Calculated properties

We ran hybrid DFT (HSE06) on TlGaO<sub>2</sub> (space group I-42d, no. 122) and found that its net magnetization is 0.00 Bohr magnetons per atom.

When lithium trifluoroberyllate (space group Pnma, no. 62) is calculated with DFT (r2SCAN), the calculated smallest direct band-gap energy E<sub>g</sub>,dir is 10.53 eV.